We ran DFT (LDA) on rocksalt AlSb and found that its electronic DOS in a window of about ±0.2 eV centered on the Fermi energy is 0.592 states/eV per atom and its mean magnitude of the group velocity on the Fermi surface is 8.663 10⁵ m/s.
We ran PET-MAD-S 1.6 (machine-learned potential) on LiCrRu2 (space group Fm-3m) and found that its lowest Γ-point phonon frequency excluding acoustic modes (imaginary reported as negative) is 154.1 cm^-1.